HCOOH(a) → COOH(a) + H(a) on the Rh(111) surface with a preadsorbed chlorine density of 6.0 atoms/nm², slab area 1.01 × 10⁻¹⁴ cm² per cell
functional: r2SCAN+rVV10//rev-vdW-DF2
remark: the same calculation in rev-vdW-DF2 missed its lab check on clean surfaces' barriers; the slab's lower magnetic state isn't used; the clean surface's value is doubtful
energy of the transition state less that on the clean surface, both relative to the gas: 0.12 eV